Simulation summary

TASK on r²SCAN geometries run on Si-doped GaSb (F-43m, 5.5×10²⁰ cm⁻³, 3.12% of Sb sites substituted), periodic array of neutral dopants, at the undoped r2SCAN+rVV10 lattice, no spin-orbit coupling (remark: not checked against measurements) finished: hole Fermi energy (E_v − E_F) with the acceptors replaced by host atoms and their holes compensated by jellium = 0.272 eV